Calculated properties

At the DFT-LDA level, Si$_{3}$CGe$_{2}$ [P3m1, No. 156] ((0001) in-plane biaxial strain of +2.25%, no out-of-plane cell relaxation) (remark: doubtful) shows a density of states within about 0.2 eV of the Fermi level of 0.107 states/eV per atom.

At the revTPSS level, intermetallic PdCoNi [P$\bar{6}$m2, No. 187] shows a density of states within about 0.2 eV of the Fermi level of 1.123 states/eV per atom, a mean Fermi velocity of 2.486 10⁵ m/s, a spin polarisation near the Fermi level of -75.20 % and a largest spin moment on one atom of 2.015 μB.

According to DFT (PBEsol), fluorite-type LuH2 [Fm-3m] has a density of states within about 0.2 eV of the Fermi level of 0.192 states/eV per atom and a mean Fermi velocity of 7.190 10⁵ m/s.

At the DFT (PBE) level, RhCuAl [P3m1] shows a density of states within about 0.2 eV of the Fermi level of 0.460 states/eV per atom and a mean Fermi velocity of 5.515 10⁵ m/s.

According to WC, Co2GeSi [P4/mmm] (on the lattice of Ru2GeSi) has a density of states within about 0.2 eV of the Fermi level of 0.685 states/eV per atom, a mean Fermi velocity of 3.070 10⁵ m/s, a spin polarisation near the Fermi level of -44.62 % and a largest spin moment on one atom of 0.710 μB.

At the r2SCAN meta-GGA level, AuAgZn2 [Fm-3m] shows a density of states within about 0.2 eV of the Fermi level of 0.227 states/eV per atom, a mean Fermi velocity of 14.88 10⁵ m/s, a shear modulus (Hill average) of 26.30 GPa, a Young's modulus (Hill average) of 73.69 GPa, an elastic constant C11 of 132.3 GPa and an elastic constant C12 of 119.4 GPa.

According to SCAN, the vanadium hafnium silicide VHfSi$_{2}$ [Pmmm, No. 47] has a density of states within about 0.2 eV of the Fermi level of 0.605 states/eV per atom and a mean Fermi velocity of 4.616 10⁵ m/s.

At the DFT (PBE) level, L11 NiCu (remark: doubtful) shows a density of states within about 0.2 eV of the Fermi level of 0.879 states/eV per atom, a spin polarisation near the Fermi level of -29.68 % and a largest spin moment on one atom of 0.216 μB.